Calculated properties

Formula; Space group; Case; Method; Remark; Result
alpha-quartz SiO2; P3221; Al on Si's site next to interstitial H, net spin 1 μB at charge +1 and 0 μB at charge 0; HSE06; "from an extrapolated curve; such barriers missed their lab check, and real ones can be far lower"; "classical barrier for hole capture at charge state 0 (configuration-coordinate diagram) 0.15 eV; Marcus-theory energy barrier to hole capture, initial charge 0 0.18 eV"
Si4O5N2 (amorphous); -; reaction Si-O + H2 → Si-H + H-O of one molecule with one Si-O bond, attack on Si bonded to 2 O and 2 N, cleaving one typical 1.63 Å bond to O that bridges 2 Si at 152°; r2SCAN+rVV10; "this method missed its lab check on reaction energies; a learned potential made the glass"; "reaction Gibbs energy at 25 °C and 1 bar partial pressure of each gas 2.68 eV; reaction Gibbs energy at 400 °C and 1 bar partial pressure of each gas 3.16 eV; reaction Gibbs energy at 900 °C and 1 bar partial pressure of each gas 3.80 eV"
ScAl7N8; Cm, #8; substitutional niobium impurity at the scandium site, ordered alloy; r2SCAN; the spin is unsure; "unpaired-electron count n_unp at a net charge of +2 0.0; unpaired-electron count n_unp at a net charge of +1 1; unpaired-electron count n_unp at a net charge of 0 2; unpaired-electron count n_unp at a net charge of -1 3; local magnetic moment on the Nb atom in charge state +1, within its PAW sphere 0.70 μB; local magnetic moment on the Nb atom in charge state 0, within its PAW sphere 1.33 μB"
5-layer stack of H-MoTe2 in AbA BcB CaC AbA CaC stacking; -; bottom-up stacking notation, uppercase anions; optB86b-vdW; "not checked against measurements; sensitive to the choice of valence shells"; interlayer binding energy Eb per interface 24.94 meV Å⁻²
bulk SiGe (F-43m) in which 3.12% of the germanium sites are occupied by vanadium (impurity density 7.3×10²⁰ cm⁻³); -; ordered alloy, periodically repeated neutral dopants, lattice constants fixed at the undoped r2SCAN values, no SOC; HSE06 on r2SCAN geometries; not checked against measurements; "energy separation of the L valley from the lowest conduction band minimum in the undoped crystal 0.427 eV; doping-induced change in the conduction valley offset EL − Ec 0.014 eV"
MgZnSe2; P-4m2, #115; substitutional gadolinium impurity at the magnesium site, ordered alloy phase, chemical potential of gadolinium set to 0 eV and of magnesium to 0 eV, measured from their elemental values; r2SCAN+rVV10 with HSE06 band edges + a hydrogenic model with r2SCAN's band mass; "the guest's 4f shell is frozen; not checked against measurements"; E_form at the VBM (q = 0) 0.61 eV
adsorbed SiH3SiH2 on the Si-terminated CoSi2(111) slab with a preadsorbed iPr-amd coverage of 1.3 nm⁻²; -; 1.49 nm² cell, iPr-amd: N,N'-diisopropylacetamidinate; rev-vdW-DF2; -; "Bader net charge Q_ads -0.12 e; ΔWF on adsorption -0.03 eV; harmonic ν_max of the adsorbate 2124 cm⁻¹"
ZnInGaO4; R3m; W on In's site, ordered model, charge +2, 1 unpaired electron, no free-carrier scattering, 1e20 defects/cm³, 300 K, relaxation-time approximation; PBEsol (partly with r2SCAN force constants) + T-matrix and Boltzmann transport; "the same calculation in r2SCAN missed its lab check on dopants that give free carriers; the defect's scattering is probably a little low; leaves out scattering by the defect's spin or reorientation; the change in the bonds probably reaches beyond the atoms calculated; the real, disordered material conducts heat much less well; sensitive to a small gap between the defect's levels"; "ν at 50% cumulative κL 1.3 THz; phonon mean free path (MFP) at which cumulative κ reaches 50% of the total 220 nm"
amorphous In-Zn oxide (In:Zn = 1:2); -; "H atom (of a hydroxyl; nearest O at 0.984 and 1.75 Å; its O has Zn at 1.92 Å (which has 4 O), In at 2.14 Å (4 O)) at interstitial H (charge -1; as a hydroxyl; nearest metals Zn at 2.4 Å, Zn at 2.4 Å, In at 2.6 Å, In at 2.7 Å and Zn at 2.7 Å)"; LAK on r2SCAN geometries; "such values missed their lab check, which had only other elements; a learned potential made the glass; it may ionize in a larger cell; metals trap two of the electrons, and in HSE06 such forms are almost never as stable as charge +1; includes a lasting rearrangement of the glass"; "²H NMR quadrupolar coupling parameter C_Q 0.229 MHz; electric field gradient asymmetry parameter 0.07"
gaseous SiH2(OEt)2; -; name: diethoxysilane; binary-encounter-Bethe (BEB) theory on Hartree-Fock orbitals with an ωB97M-V threshold; this method missed its lab check; total electron-impact ionization cross section at the peak 16.6 Å²
4H-silicon carbide; P63mc, #186; substitutional niobium impurity at the silicon site, 4H polytype, charge -1, spin 1, on the quasi-cubic site of Si, about C3v symmetry, nucleus: Si with 4 C at 1.84 to 1.92 Å, 2.9 Å from the atom with the most spin, mean of 3 alike; DD-PBE0 on HSE06 geometries; the isotropic part lacks core polarization; "isotropic part of the ²⁹Si hyperfine tensor -26.7 MHz; ²⁹Si dipolar hyperfine coupling T (A∥ = a_iso + 2T) -0.45 MHz"
Mo_Sn-doped Zn2SnO4 (P4122) at 25% site fraction, 3.1×10²¹ Mo/cm³; -; periodic dopants in the neutral charge state, lattice vectors of the r2SCAN-relaxed undoped host, spin-orbit effects omitted; TASK on r2SCAN geometries; not checked against measurements; "CBM weight on Mo 2.9 %; energy of the minority-spin conduction band edge relative to the majority-spin edge 0.043 eV"
gas-phase abstraction Al(CH3CH(CH3)O)(CH3)2 + NH2 → Al(CH3CH(CH3)O)(CH2)(CH3) + NH3; -; -; transition-state theory with Eckart tunneling on PW6B95-D3(BJ)//ωB97X-D3(BJ); overstated, as the saddle lies below the reactants; "log10(k∞/cm³ molecule⁻¹ s⁻¹) at 100 °C -11.1; log10(k∞/cm³ molecule⁻¹ s⁻¹) at 200 °C -11.7; log10(k∞/cm³ molecule⁻¹ s⁻¹) at 300 °C -12.1; log10(k∞/cm³ molecule⁻¹ s⁻¹) at 400 °C -12.3"
zinc-blende GaAs; F-43m; Ga on As's site next to Te on As's site, charge -1, atom: As with 4 Ga at 2.43 to 2.48 Å, 4.0 Å from the defect; r2SCAN ΔSCF; "such values missed their lab check; one k-point can split like atoms by about 0.3 eV"; "binding-energy shift of the As 3d photoemission peak from its position in the defect-free material -0.40 eV; initial-state component of the arsenic 3d XPS chemical shift, referenced to the defect-free host -0.38 eV; final-state contribution to the As 3d core-level shift relative to the perfect crystal -0.02 eV"
gaseous Fe(CO)3(thf)⁺; -; quartet, cation of: tricarbonyl(tetrahydrofuran)iron; PBE0-D3(BJ)//ωB97X-D3(BJ); a ground state's spin is unsure; ΔEel(quartet → doublet) 0.17 eV
H2(ads) → 2 H(ads) on the Ru(10-15) surface with a preadsorbed PhEt coverage of 2.4 nm⁻²; -; 1.69 nm² cell, PhEt: ethylbenzene; harmonic transition-state theory on optB88-vdW//rev-vdW-DF2; "the same calculation in rev-vdW-DF2 missed its lab check on clean surfaces' barriers; an adsorbed state may be short-lived; it may split as it lands; getting through the layer probably has a higher barrier; no saddle, as the path falls straight to the products"; "base-10 logarithm of the forward reaction rate constant in s⁻¹ at 200 °C 9.6; base-10 logarithm of the forward reaction rate constant in s⁻¹ at 300 °C 9.9; base-10 logarithm of the forward reaction rate constant in s⁻¹ at 400 °C 10.0"
gaseous Ga(MeCp)Me2; -; name: dimethyl(methylcyclopentadienyl)gallium; G0W0@ωB97X-D3(BJ)//ωB97X-D3(BJ); not checked against measurements; EB of occupied level 20 (numbered from the HOMO, degenerate levels grouped) 26.6 eV
monoclinic hafnia; -; defect pair of interstitial hydrogen and a substitutional barium impurity at the hafnium site, q = -3, 3-fold coordinated O site, host O–Hf bond lengths 2.04–2.14 Å; r2SCAN; -; "Bader charge of one Hf atom 3.6 Å from the defect center 2.64 e; Bader charge of one O atom 3.6 Å from the defect center -1.35 e; O Bader charge averaged over 2 atoms located 4.0 Å from the center of the defect -1.35 e"
H-passivated Si(001)-2×1; -; "reaction Ga(CH3)3(g) + H* → Ga(CH3)2* + CH4(g) (exchange with a surface group; the two bonds swap partners) at a surface Ge atom next to Si, in-plane supercell area of 2.36 nm²"; transition-state theory on HSE06-D3(BJ)//r2SCAN+rVV10; not checked against measurements; "log10 of the barrier-crossing rate in s⁻¹ per vacant site from the gas phase at 400 °C and 1 Torr -2.1; log10 of the barrier-crossing rate in s⁻¹ per vacant site from the gas phase at 600 °C and 1 Torr -1.3; log10 of the barrier-crossing rate in s⁻¹ per vacant site from the gas phase at 800 °C and 1 Torr -0.7; log10 of the barrier-crossing rate in s⁻¹ per vacant site from the gas phase at 1000 °C and 1 Torr -0.3; log10(k/s⁻¹) from the adsorbed state at 400 °C 5.4; log10(k/s⁻¹) from the adsorbed state at 600 °C 7.0"
the reaction HfCp2(NH)Cl* → HfCp2Cl* + NH* on Hf/N-terminated HfN(100); -; -; harmonic transition-state theory on rev-vdW-DF2; "this method missed its lab check on barriers; a lower path, on which other bonds change too, may exist; the barrier may be too low, as DFT didn't follow the whole path; the barrier may be far too high, as the path may not begin at the reactant's lowest pose"; "base-10 logarithm of the forward reaction rate constant in s⁻¹ at 200 °C -9.8; base-10 logarithm of the forward reaction rate constant in s⁻¹ at 300 °C -5.9; base-10 logarithm of the forward reaction rate constant in s⁻¹ at 400 °C -3.2; common logarithm of the rate constant of the back reaction in s⁻¹ per site, at 300 °C and unit coverages 2.2"
HZO; Cmmm, #65; substitutional rhodium impurity at the zirconium site; DD-RSH-CAM; less sure for a partly filled d or f shell; "transition level ε(+/0) measured from the VBM 1.34 eV; transition level ε(+/0) measured down from the CBM 5.18 eV; transition level ε(0/-) measured from the VBM 2.19 eV; transition level ε(0/-) measured down from the CBM 4.33 eV; transition level ε(-/2-) measured from the VBM 4.45 eV; transition level ε(-/2-) measured down from the CBM 2.08 eV"
molybdenum; Im-3m, #229; Mn-N pair (Mn on Mo's site and interstitial N), 108 atoms in the defect-free supercell; r2SCAN; "not checked against measurements; the functionals find different magnetic states; this functional magnetizes the host in some of these cells, perhaps spuriously; the interaction reaches far, so further shells and periodic images may matter; only an order of magnitude, with no vibrational entropy"; "log₁₀ K_pair at 100 °C (dilute-limit equilibrium ratio of pair concentration to the product of isolated-solute concentrations, all per host atom) 10.8; log₁₀ K_pair at 400 °C (dilute-limit equilibrium ratio of pair concentration to the product of isolated-solute concentrations, all per host atom) 6.1"
[Zr(OH)4(H2O)2](aq) + C7H5NO4 ⇌ [Zr(C7H3NO4)(OH)2(H2O)2](aq) + 2 H2O; -; ligand, in any protonation state: dipicolinate; ωB97M-V/SMD//B3LYP-D4 with no outer waters; not checked against measurements, and ωB97M-V/SMD's mean absolute error on binding constants is 9.3 log units; "log10(Keq) at T = 25 °C 18.7; ΔrG° at 25 °C -106.8 kJ mol⁻¹"
aqueous cleavage of the Si-H bond of Si(OSiH3)(SiH3)2-H (a cluster model of silicon's native oxide) by acid hydrolysis with H3O⁺; -; explicit solvation by 3 extra waters, 1 molar etchant, direct channel, not via an adduct; ωB97M-V/SMD//B3LYP-D4; "this method missed its lab check; a structure keeps a stray imaginary mode; probably too high, as the hydronium must stay beside the bond"; "ΔG‡ component at 25 °C from the electronic energy in vacuum 45.5 kJ mol⁻¹; continuum solvation component of the Gibbs free energy barrier at 25 °C 24.8 kJ mol⁻¹; ZPE correction to the activation free energy at 25 °C -0.4 kJ mol⁻¹; ΔH_therm contribution to ΔG‡(25 °C) -3.2 kJ mol⁻¹; entropic contribution (−TΔS‡) to the Gibbs free energy of activation at 25 °C 61.8 kJ mol⁻¹"
interstitial O in the near-interface region of the Al2SiO5/GaN(0001) system; -; 4.6 Å from interface 2 into the amorphous Al2SiO5, N-polar (000-1) GaN/Al2SiO5, 2 Al + 1 O neighbours in charge state 0, 2 Al in charge state -2; r2SCAN; "one site in one model; a metastable level in HSE06; includes a wider rearrangement of the stack; the defect moves or rebonds away from this site; its depth differs with its charge; the same calculation in HSE06 missed its lab check"; thermodynamic charge-state transition energy (-1/-2) from the valence band top of GaN 0.43 eV
amorphous indium gallium oxide with an atomic In:Ga ratio of 3:1; -; "In atom (neighbours O at 2.06, 2.13, 2.14 and 2.32 Å; H at 1.95 Å; nearest metal In at 3.33 Å; 1.95 Å from the defect) at interstitial H (charge -1; as H on metal; nearest metals In at 2.0 Å, In at 2.1 Å, In at 2.1 Å, In at 2.4 Å and In at 4.0 Å)"; LAK ΔSCF on r2SCAN geometries; "not checked against measurements; a learned potential made the glass; usually not the lowest form at this charge; without the cell's charged background, about 0.2 eV higher per unit of positive charge"; In 3d core-level binding energy shift relative to the In average in the defect-free film 0.21 eV
Si(111)-(2×2) with adatoms and rest atoms and 2.0 HF nm⁻² adsorbed on the initially clean surface; -; removal of one surface atom as SiF(g), surface area of 1.53 nm² per cell; r2SCAN+rVV10; "not checked against measurements; a rebuilt layer, which a real surface needn't reach; an upper bound"; ΔE_rem (minimum over sites found, any ligands supplied by the surface) 4.72 eV
surface-hydroxylated m-ZrO2(-111) (4.5 OH_br/nm²); -; F atom (bonded to C, and to Zr of the surface) of intact adsorbed hexafluorobutadiene, 0.75 nm⁻² coverage; r2SCAN ΔSCF on r2SCAN+rVV10 geometries; its lab check passed, but had no case like this; BE(F 1s) relative to E_vac of the surface prior to adsorption (single-line experimental calibration) 691.41 eV
the gas-phase ligand exchange Ni(Me-amd)2 + BH3 → NiH(Me-amd) + BH2N(C(CH3)(NCH3))(CH3); -; Me-amd: N,N'-dimethylacetamidinate; r2SCAN-D4//ωB97X-D3(BJ); "not checked against measurements; spin-contaminated"; H(TS) − ΣH(isolated starting reactants) at 298 K for step 2 of 2 on the singlet path -107.4 kJ mol⁻¹
non-crystalline In–Ga–Zn oxide with [In]:[Ga]:[Zn] = 3:2:1; -; "Ga atom (bonded to 5 O; 2.29 Å from the defect) at an O vacancy (charge +2; the missing O was bonded to 1 In, 2 Ga and 1 Zn; nearest metals In at 2.3 Å, Ga at 2.3 Å, Ga at 2.4 Å, Zn at 2.9 Å and Ga at 3.0 Å)"; HSE06 on r2SCAN geometries; "such values missed their lab check; a learned potential made the glass; the sign means little, as η is near 1"; nuclear quadrupole coupling constant C_Q of ⁷¹Ga -23.0 MHz
thermal ALD of ZrAl3 on Al-terminated D023-ZrAl3(110) from Zr(CH3O)(MeCp)2(CH3), then Al(CH3)3; -; doses: 10 Pa for 2 s then 100 Pa for 10 s, with 5 s purges; a mean-field microkinetic model on r2SCAN+rVV10//rev-vdW-DF2 (worse than guessing on published processes); "this model missed its lab check; the model has no sink for the precursor's carbon, so any that stays limits growth; no growth of ZrAl3, with solid C favoured; that may be false, as this functional puts deposition too far uphill; the co-reactant alone keeps depositing its own metal"; "net per-cycle Al growth at 300 °C 0.77 atoms/nm²; net per-cycle Zr growth at 300 °C 0.00 atoms/nm²"
amorphous In-Ga-Zn oxide (In:Ga:Zn = 5:1:3); -; "Zn atom (neighbours O at 1.91, 1.98, 1.99 and 2.32 Å; nearest metal Ga at 2.91 Å; 4.74 Å from the defect) at an O vacancy with one H 2.4 Å away (charge 0; as H on metal; the missing O was bonded to 2 In, 1 Ga and 1 Zn; the metals nearest to the vacant site are In at 2.0 Å, In at 2.0 Å, In at 2.6 Å, In at 3.3 Å and Ga at 3.5 Å)"; r2SCAN; "not checked against measurements; a learned potential made the glass; the structure isn't a minimum in HSE06; it may ionize in a larger cell; the isotropic part lacks core polarization; this form is never the stable one in HSE06"; "contact hyperfine coupling to the Zn-67 nucleus 40.6 MHz; principal value of A(⁶⁷Zn) with the smallest magnitude 40.0 MHz; principal ⁶⁷Zn hyperfine coupling constant of intermediate magnitude 40.0 MHz; largest-magnitude principal value of the ⁶⁷Zn hyperfine tensor 41.7 MHz"